DFT results

Within DFT-PBEsol, Tl3SbTe3 in R3m, #160 (under +2.25% shear between [0001] and [11-20]) (remark: doubtful) is found to have a d_min(Tl–first shell) of 3.280 Å and a longest Tl–neighbour distance in the first coordination sphere of 3.315 Å.
Tl3AsSe2S in Cm, #8 was studied in DFT-PBE, where its d_min(Tl–first shell) equals 3.010 Å and its longest Tl–neighbour distance in the first coordination sphere equals 3.500 Å.